compound	case	method	result
HfO2 with the monoclinic P21/c structure and dual cation substitution by Y (6.25%) and Mo (3.12%)	unstressed, disorder represented by a single Hf29Y2MoO64 quasirandom cell	r2SCAN+rVV10	mean Born effective charge of Y 3.96 e; mean Born effective charge of Hf 5.17 e; mean Born effective charge of Mo 6.23 e; mean Born effective charge of O -2.56 e
Pca2₁ ZrO2 with Y on 6.25% and Mo on 3.12% of the cation sites	unstressed, disorder represented by a single Zr29Y2MoO64 quasirandom cell	r2SCAN+rVV10	mean Born effective charge of Y 4.06 e; mean Born effective charge of Zr 5.39 e; mean Born effective charge of Mo 6.41 e; mean Born effective charge of O -2.67 e